DFT results

1. GeZr₃ in P4₂/n: r²SCAN formation enthalpy -0.6 eV atom⁻¹
2. Ba₆Br₃NP₂ in C2/m: r2SCAN+rVV10 formation enthalpy -1.7 eV atom⁻¹
3. CaGa₄Mg₂ in C2/c: r²SCAN formation enthalpy -0.3 eV atom⁻¹
4. In8GaSn2 in Immm: r²SCAN formation enthalpy 0.1 eV atom⁻¹
5. CaYNi10 in Pmmm: r²SCAN formation enthalpy -0.2 eV atom⁻¹
6. TlCeNbO5 in C2/c: r²SCAN formation enthalpy -2.7 eV atom⁻¹
7. AsP₂Sr in C2/m: r²SCAN formation enthalpy -0.7 eV atom⁻¹
8. Cr₄MnTa₅ in P4/mmm: r²SCAN formation enthalpy 0.0 eV atom⁻¹
9. Nb₅Ti in C2/m: r²SCAN formation enthalpy 0.0 eV atom⁻¹
10. Cu₃La₄Ru in P4/mmm: r²SCAN formation enthalpy -0.1 eV atom⁻¹
11. C₅H₆N₂O₅ in P1̄: r2SCAN+rVV10 formation enthalpy -0.7 eV atom⁻¹
12. Ca8Rh2Au3 in Cmmm: r²SCAN formation enthalpy -0.5 eV atom⁻¹
13. AmCm(PO₄)₂ in I4̄m2: r²SCAN formation enthalpy -3.1 eV atom⁻¹
14. SbSr in P6̄2m: r2SCAN+rVV10 formation enthalpy -1.2 eV atom⁻¹
15. MgMn₂S₄ in P2/m: r²SCAN formation enthalpy -1.1 eV atom⁻¹
16. AuZn₂Zr in Cmcm: r²SCAN formation enthalpy -0.4 eV atom⁻¹
17. Mg₆Pt₅Zn in P2/m: r²SCAN formation enthalpy -0.8 eV atom⁻¹
18. YHfGa6 in P4/mmm: r²SCAN formation enthalpy -0.5 eV atom⁻¹
19. Ge₂IrMg₄Ru in P6̄m2: r²SCAN formation enthalpy -0.4 eV atom⁻¹
20. CrO₆PuRb in P2₁: r²SCAN formation enthalpy -2.4 eV atom⁻¹
21. AsBi₂O₆ in P2₁/c: r²SCAN formation enthalpy -1.2 eV atom⁻¹
22. AuK₃Se₂ in R3̄c: r2SCAN+rVV10 formation enthalpy -1.1 eV atom⁻¹
23. BaNiSn in Pnma: r²SCAN formation enthalpy -0.5 eV atom⁻¹
24. InPd₆Sb in P4/mmm: r²SCAN formation enthalpy -0.5 eV atom⁻¹